First-principles data

NbTe$_{4}$Ti$_{2}$ (space group No. 12) was studied in PET-OMat-S (machine-learned potential), where its formation energy from the elements equals -0.59 eV/atom.

Within GGA-PBEsol, NbO$_{6}$Pb$_{2}$Sn (space group No. 123) is found to have a formation energy from the elements of -1.73 eV/atom.

IrPdPt$_{2}$Si$_{4}$ (space group No. 6) was studied in PET-OMAD-S (machine-learned potential), where its formation energy from the elements equals -0.74 eV/atom.

Within r²SCAN, CuMn$_{3}$Ni$_{7}$Pt (space group No. 47) (remark: doubtful: it includes the strain energy of another functional's geometry) is found to have a formation energy from the elements of -0.23 eV/atom.

Within LAK, SSeSnZn (space group No. 156) (remark: doubtful: it includes the strain energy of another functional's geometry) is found to have a formation energy from the elements of -0.59 eV/atom.

Within r²SCAN, Cd$_{3}$MgS$_{2}$Se$_{2}$ (space group No. 160) is found to have a formation energy from the elements of -0.96 eV/atom.

Within PET-OMat-S (machine-learned potential), Heusler AlNi$_{2}$V is found to have a formation energy from the elements of -0.39 eV/atom.

Within r²SCAN, CrFrS$_{2}$ (space group No. 166) is found to have a formation energy from the elements of -1.12 eV/atom.

Ta6MoW4Ir (space group Imm2) was studied in r²SCAN, where its formation energy from the elements equals -0.25 eV/atom.

Within r²SCAN, F$_{6}$GaPd (space group No. 2) is found to have a formation energy from the elements of -2.10 eV/atom.

Within GGA-PBEsol, AlHf$_{5}$Zn$_{2}$ (space group No. 139) is found to have a formation energy from the elements of -0.22 eV/atom.

ordered Pd$_{2}$Ge$_{0.5}$Si$_{0.5}$ (space group No. 123) was studied in SCAN, where its formation energy from the elements equals -0.62 eV/atom.

Experimentally, GeNi3 (Pm-3m) has a formation enthalpy of -117 kJ/mol. L12 GeNi$_{3}$ (space group No. 221) was studied in MS2, where its formation energy from the elements equals -0.32 eV/atom.

Within GGA-PBEsol, AuHgSc (space group No. 189) is found to have a formation energy from the elements of -0.60 eV/atom.

BiGeS (space group No. 12) was studied in vdW-DF-cx (remark: doubtful: it includes the strain energy of another functional's geometry), where its formation energy from the elements equals -0.21 eV/atom.

Within HSE, Al$_{4}$Rh$_{5}$Tl (space group No. 123) (remark: doubtful: it includes the strain energy of another functional's geometry) is found to have a formation energy from the elements of -1.11 eV/atom.

Co$_{4}$GaMn$_{3}$ (space group No. 141) was studied in MACE-MPA-0 (machine-learned potential), where its formation energy from the elements equals -0.15 eV/atom.

HfIrLiSi (space group No. 216) was studied in GGA-PBEsol, where its formation energy from the elements equals -0.84 eV/atom.

LiPbYb (space group No. 187) was studied in r2SCAN-L (remark: doubtful: it includes the strain energy of another functional's geometry), where its formation energy from the elements equals -0.56 eV/atom.

Co$_{4}$MnPd$_{4}$ (space group No. 139) was studied in MACE-MPA-0 (machine-learned potential), where its formation energy from the elements equals -0.03 eV/atom.

CrCuGa$_{2}$Ir$_{2}$Ti$_{2}$ (space group No. 42) was studied in GGA-PBEsol, where its formation energy from the elements equals -0.48 eV/atom.

RhS$_{5}$Sb$_{3}$Se$_{3}$ (space group No. 8) was studied in rSCAN (remark: doubtful: it includes the strain energy of another functional's geometry), where its formation energy from the elements equals -0.28 eV/atom.

Ag$_{4}$AlSc$_{5}$ (space group No. 123) was studied in LDA, where its formation energy from the elements equals -0.36 eV/atom.

Experiment gives CaH2 (Pnma) a formation enthalpy of -186.2 kJ/mol (298 K). CaH2 (space group P42/mnm) was studied in LDA, where its formation energy from the elements equals -0.56 eV/atom.

Al$_{6}$Co$_{5}$Ru (space group No. 65) was studied in GGA-PBEsol, where its formation energy from the elements equals -0.63 eV/atom.

Within HSE, Cu$_{8}$W (space group No. 139) (remark: doubtful: it includes the strain energy of another functional's geometry) is found to have a formation energy from the elements of 0.26 eV/atom.

Ca$_{4}$Cu$_{3}$Zn (space group No. 25) was studied in GGA-PBEsol, where its formation energy from the elements equals -0.13 eV/atom.

KAlSeS (space group P-1) (P-1 order with 43% unlike pairs) was studied in GGA-PBEsol, where its formation energy from the elements equals -1.19 eV/atom.

Within LDA, AgBaBiSr (space group No. 216) is found to have a formation energy from the elements of -0.66 eV/atom.

Within GAM, Cd$_{5}$FeZr$_{6}$ (space group No. 71) (remark: doubtful: it includes the strain energy of another functional's geometry) is found to have a formation energy from the elements of 0.12 eV/atom.

Within r²SCAN, AlIn$_{5}$N$_{3}$Sb$_{3}$ (space group No. 38) is found to have a formation energy from the elements of 0.28 eV/atom.

Within SCAN, L1₂-ordered AgPt$_{3}$ (remark: doubtful: it includes the strain energy of another functional's geometry) is found to have a formation energy from the elements of 0.01 eV/atom.